{"compound": "rock-salt CaO with 2 Zn for Ca in 16 formula units", "system": "one quasi-random cell, stress-free", "method": "DFT-PBEsol", "remark": "not checked against measurements", "energy relative to 0.875 rock-salt CaO + 0.125 wurtzite ZnO [meV per formula unit]": 79.0}